## wurtzite AlN with Mg on 4.17% of the cation sites and Ge on 4.17% of the cation sites, stress-free, one quasi-random Al44Mg2Ge2N48 cell, uniform polarization reversal through the layered hexagonal structure
r²SCAN+rVV10 results
remark: this method missed its lab check; real films switch at far lower fields
intrinsic coercive field from the path's steepest slope (forward): 32.1 MV/cm
intrinsic coercive field from the path's steepest slope (backward): 32.2 MV/cm

## Sr-doped polar orthorhombic HfO2 (Pca2₁) with Sr on 6.25% of cation sites and charge-compensating vacancies on 3.12% of O sites, uniform cation-plane-crossing switching path through Pbcm (oxygen crosses), (001) film, ε_biax = 0%, one quasirandom Hf30Sr2O62 cell
r²SCAN+rVV10 results
remark: this method missed its lab check; real films switch at far lower fields
intrinsic coercive field from the path's steepest slope (forward): 18.2 MV/cm
intrinsic coercive field from the path's steepest slope (backward): 18.2 MV/cm